First-principles data

crystal & symmetry & system & theory & α_HSE06(1550 nm) [per μm] & HSE06 high-frequency dielectric constant in the independent-particle approximation & experiment \\
\hline
zinc-blende InP & F-43m & wavelength: 1550 & HSE06 with independent particles & 0 & 8.35 & electronic permittivity 9.52 (single crystal, optical value extrapolated to zero energy) \\